DFT results

triclinic NaNp2F8 (space group No. 2) | r2SCAN meta-GGA | computed band gap: 0.00 eV
Y4GePS2 (space group P2/m) | r2SCAN meta-GGA | principal EFG component Vzz at the Ge site: 0.62 ×10²¹ V/m² | EFG asymmetry parameter η at the Ge site: 0.14 | Ge NQCC (absolute value): 2.94 MHz | highest NQR transition frequency for Ge: 0.489 MHz | principal EFG component Vzz at the P site: 0.87 ×10²¹ V/m² | EFG asymmetry parameter η at the P site: 0.55
monoclinic Na3CmI6 (space group No. 5) | r2SCAN+rVV10 | number of electrons in occupied 6d states per curium atom: 1.9 | number of electrons in occupied 5f states per curium atom: 7.2 | center of gravity of occupied Cm 5f states relative to the valence band edge Ev: -2.56 eV | n(I 5p) per atom summed over filled states: 5.5 | VBM-referenced center of mass of the occupied I 5p partial DOS: -1.23 eV
HfCu2As2 (space group P-3m1) | r2SCAN meta-GGA (remark: metallic, and in good metals electrons carry most of the heat) | bulk-to-shear modulus ratio: 2.54 | longitudinal speed of sound: 4.54 km s⁻¹ | shear sound velocity: 2.31 km s⁻¹ | average sound velocity: 2.59 km s⁻¹ | Debye characteristic temperature: 300 K | minimum lattice thermal conductivity: 0.77 W/(m·K)